Calculated properties

compound; symmetry; functional; remark; E_mix (ref. Nb2PdS4 and Nb2NiS4, both C2/m) [meV atom⁻¹]
Nb4NiPdS8; P-1, no. 2; HSE06; doubtful: it includes the strain energy of another functional's geometry; 6.926